- hafnon (hafnium orthosilicate), N incorporated on the O sublattice adjacent to an O monovacancy, charge 0, spin 1/2, about Cs symmetry, nucleus: Hf with 1 N at 2.11 Å and 7 O at 2.12 to 2.33 Å, 3.54 Å from the atom with the most spin: HSE06 (remark: this charge is never the stable one; the isotropic part lacks core polarization) principal ¹⁷⁷Hf hyperfine value (smallest in size) 60.5 MHz, principal ¹⁷⁷Hf hyperfine value (middle in size) 60.7 MHz, principal ¹⁷⁷Hf hyperfine value (largest in size) 71.8 MHz
- gaseous C2H5, name: ethyl radical: ωB97M-V//ωB97X-D3(BJ) (remark: not checked against measurements) vertical ionization energy 8.41 eV
- CH$_2$CCH$_2$ adsorbed on δ-Ni$_2$Si(100) (b < a < c setting) with Ni termination: RPBE//rev-vdW-DF2 (remark: the same calculation in rev-vdW-DF2 missed its lab check) adsorption energy (negative if bound) -0.88 eV, formation energy (against CH4(g) and H2(g)) 3.96 eV
- fluorine substituting for oxygen in amorphous indium gallium zinc oxide (In:Ga:Zn = 2:1:3), at an O position whose bonds measured 1.94 and 1.97 Å to Zn and 2.12 and 2.27 Å to In before the defect was created: r2SCAN (remark: a learned potential made the glass; not checked against measurements; one site in one model) reaction energy of filling the O vacancy (negative if favourable) (from ½F2, charge 0 when empty and +1 when filled, Fermi level at the conduction band minimum) -4.63 eV, reaction energy of filling the O vacancy (negative if favourable) (from ½F2, charge +2 when empty and +1 when filled, Fermi level at the conduction band minimum) -3.86 eV
- gaseous Ru(CO)3(tBu-dad), tBu-dad: 1,4-di-tert-butyl-1,4-diazabutadiene: PBE0-D3(BJ) dipole moment 4.01 D, HOMO energy -5.03 eV, calculated HOMO-LUMO gap 3.12 eV, zero-point energy 832.2 kJ/mol, standard entropy at 298 K 620 J/(mol K), harmonic wavenumber of the strongest infrared band 2064 cm-1
- reaction Cu(hfac)(vtms)* → Cu(hfac)* + vtms* on Al-terminated θ-CuAl2(001) precovered with 5.5 CH3 per nm², 1.83 nm² cell, hfac: hexafluoroacetylacetonate, vtms: vinyltrimethylsilane, SiC5H12: harmonic transition-state theory on RPBE//rev-vdW-DF2 (remark: the surface itself rearranges; the layer rearranges into a higher form than its reference, and a lower one may exist; it may split as it lands; the saddle has no imaginary mode on a rigid slab; may be too fast, as any rise to the separated fragments isn't counted; further bonds break past the saddle; the reactant is unbound in this method, so this means little) log10 of the forward rate constant in s⁻¹ (200 °C) 7.1, log10 of the forward rate constant in s⁻¹ (300 °C) 8.4, log10 of the forward rate constant in s⁻¹ (400 °C) 9.2
- the gas-phase reaction Fe(CO)4(CNMe) → Fe(CO)3(CNMe) + CO, CNMe: methyl isocyanide: a collision-limit estimate on ωB97M(2)//PBE0-D3(BJ) (remark: not checked against measurements; far from the other functionals; a ground state's spin is unsure) log10 of an upper bound on the high-pressure rate constant in s⁻¹ (200 °C) -8.7, log10 of an upper bound on the high-pressure rate constant in s⁻¹ (300 °C) -3.6, log10 of an upper bound on the high-pressure rate constant in s⁻¹ (400 °C) -0.1
- amorphous In-Ga oxide (In:Ga = 2:1), O atom (bonded to 3 In and 1 Ga; 2.60 Å from the defect) at an O vacancy holding two H (charge +2; as one H on metal and a hydroxyl; the missing O was bonded to 3 In and 1 Ga; nearest metals In at 2.1 Å, Ga at 2.1 Å, In at 2.4 Å, In at 2.6 Å and In at 3.3 Å): LAK on r²SCAN geometries (remark: such values missed their lab check; a learned potential made the glass) quadrupole coupling C_Q of ¹⁷O -3.00 MHz
- AlN(10$\bar{1}$0) passivated with one NH$_2$ group on every outermost Al and one H atom on every outermost N, band of the bend of NH bonded to three Al (the higher in wavenumber of 2 such; one mode per cell) at the reacting site before the step N-H* + MoO2Cl2 → N-MoO2Cl* + HCl, supercell cross-section 0.9 nm²: r²SCAN+rVV10 harmonic wavenumber 999 cm-1, harmonic wavenumber with D in place of H 764 cm-1
- gas-phase reaction ReCp(CO)2(py) → ReCp(CO)(py) + CO, py: pyridine: CCSD(T)//PBE0-D3(BJ) (remark: not checked against measurements; a ground state's spin is unsure) bond dissociation enthalpy at 298 K 262.2 kJ/mol
- an O vacancy in amorphous In-Ga-Zn oxide (In:Ga:Zn = 1:3:2), 168-atom sample no. 3: DD-PBE0 (remark: a learned potential made the glass; not checked against measurements; the highest saddle's energy is only estimated) long-range migration barrier from the deepest site (charge +2) 1.32 eV
- titanium (P6$_3$/mmc), C at an interstitial site, ground-state configuration, C adjacent to 6 Ti: r2SCAN vibrational energy ħω of C in the fixed host (lowest of three modes) 72 meV, vibrational energy ħω of C in the fixed host (middle of three modes) 72 meV, vibrational energy ħω of C in the fixed host (highest of three modes) 75 meV
- Si–C bond cleavage in the SiC or SiCO cluster model SiF$_3$-CH(SiH$_3$)$_2$ by F⁻ in aqueous solution, associative attack at 1 molar etchant, with 3 more water molecules included explicitly: ωB97M-V/SMD//B3LYP-D4 (remark: this method missed its lab check) gas-phase electronic part of the Gibbs energy barrier at 25 °C 114.1 kJ/mol, continuum solvation part of the Gibbs energy barrier at 25 °C 4.8 kJ/mol, zero-point part of the Gibbs energy barrier at 25 °C -8.2 kJ/mol, thermal enthalpy part of the Gibbs energy barrier at 25 °C -5.2 kJ/mol, entropic (-TΔS) part of the Gibbs energy barrier at 25 °C 12.2 kJ/mol
- monoclinic HfO2 (P21/c), Al on Hf's site next to Si on Hf's site, charge -1, C1 symmetry, local vibrational mode: the 2nd highest of 3: r2SCAN (remark: its lab check passed, but had no case like this) isotope shift of the harmonic wavenumber (³⁰Si in place of ²⁸Si at the defect's Si) -8.3 cm-1
- a single Pt adatom on bare Si(100), with buckled dimers (p(2×2)), including any reaction with the surface: rev-vdW-DF2 (remark: the same calculation in r2SCAN+rVV10 missed its lab check; an atom lies within the surface; it reacts with the surface, and a lower structure may well be missing; the program warned about an electronic state) binding energy against the free atom (positive if bound) 5.51 eV
- pristine TiN (100) facet, Cl atom (in Cl2HSi; bonded to Si, and to Ti of the surface; one of 2 alike) of reacted SiHCl3 (split into Cl2HSi (on Ti) and Cl (on Ti)), adsorbed at an areal density of 0.86/nm²: r²SCAN ΔSCF on r²SCAN+rVV10 geometries (remark: not checked against measurements; other products may be lower) core-level Cl 2p3/2 binding-energy shift (relative to Cl bonded to Si in gaseous SiHCl3, after adding the adsorbate-free surface's work function) -4.04 eV, initial-state part of the Cl 2p3/2 shift (relative to Cl bonded to Si in gaseous SiHCl3, after adding the adsorbate-free surface's work function) -1.62 eV, final-state (screening) part of the Cl 2p3/2 shift (relative to Cl bonded to Si in gaseous SiHCl3, after adding the adsorbate-free surface's work function) -2.42 eV